## NaCrTcO4 [Cmc21]
r2SCAN+U results
density: 5.41 g/cm3
energy above the lowest-energy combination of other phases: 75 meV atom⁻¹

## CoTeO2F2 [I41md]
r2SCAN meta-GGA results
density: 5.32 g/cm3
energy above the lowest-energy combination of other phases: 98 meV atom⁻¹
cohesive energy E_c: 3.97 eV per atom